First-principles data

Task: estimate the r²SCAN shifted to the HSE06 gap result for CuBO$_{2}$ [I$\bar{4}$2d].
Answer: refractive index for 589 nm light polarised normal to the c axis 1.97 and n (E ∥ c, λ = 589 nm) 1.99

Task: estimate the r2SCAN meta-GGA result for Tl3Al13S21 [Cm].
Answer: m$_{e}$* 1.90 m_e

Q: What does r²SCAN+rVV10 shifted to the HSE06 gap give for LiPbYCl$_{6}$ [P$\bar{3}$1c]?
A: The direct absorption edge (α = 1 μm⁻¹) is 5.16 eV, the calculated absorption onset energy minus bandgap is 0.22 eV, the direct absorption edge (α = 10 μm⁻¹) is 5.31 eV, the direct absorption coefficient at 589 nm is 0.00 per μm and the ideal solar cell efficiency for a 0.5 μm thick absorber with direct absorption only is 0.0 %.

Task: estimate the HSE06 hybrid DFT result for Na$_{2}$HgPb [Cmcm].
Answer: calculated energy band gap 0.0 eV